Computed values

crystal, symmetry, system, method, remark, result
AuPd4In3, P-6m2, on the lattice of AuAg4In3, PBE+SOC, doubtful, density of states within about 0.2 eV of the Fermi energy 0.691 states/eV per atom
NaNbSe3, R3c, -, DFT-PBE, -, formation energy from the elements -0.7 eV per atom
InGa4As5, I-4m2, -, DFT-PBEsol, -, volume 24 Å^3/atom
Mn5CoSb9, P4/n, -, DFT-PBE, -, formation energy from the elements 0.1 eV per atom